Computed values

According to LDA (VWN), TaMoP2Cl2 (space group P-6m2) (under 1 GPa pressure) has a density of states within about 0.2 eV of the Fermi level of 0.650 states/eV per atom.
According to PBE, Ti2VSnSe8 (space group P-3m1) has a computed band gap of 0.00 eV.